DFT results

| Crystal | Case | Functional | Remark | r$_{min}$(Er–O), charge state q = +2 [angstrom] | Distance of the Er atom from the lattice site, charge +2 [angstrom] |
|---|---|---|---|---|---|
| LiNbO3-type LiTaO$_{3}$ | Er-on-Li substitution | HSE06 | this charge state isn't settled | 2.16 | 0.28 |